Computed values

Within RPBE//rev-vdW-DF2, the (10-12) facet of TaSi2 in P6422 (outer planes as cut: Si/TaSi/Ta/TaSi at depths of 0.0/0.4/0.8/1.3 Å) (remark: not checked against measurements) is found to have an E_surf (at mid-range chemical potentials) of 2.37 J/m2.